First-principles data

Crystal & Symmetry & Functional & Theoretical excess of the optical onset over the energy gap [eV] & Direct absorption onset at α = 10 μm⁻¹ [eV] & α$_{direct}$ at λ = 589 nm [per μm] & Maximum theoretical PV efficiency for a 0.5-micrometer-thick absorber (direct absorption only) [%] \\
\hline
CuAsO$_4$ & I-4, tetragonal & r²SCAN shifted to the HSE06 gap & 0.22 & 2.60 & 0.00 & 9.6 \\
K$_2$RbCs$_3$As$_2$ & P3m1, trigonal & r²SCAN+rVV10 shifted to the HSE06 gap & 0.38 & 1.65 & 40 & 15.3 \\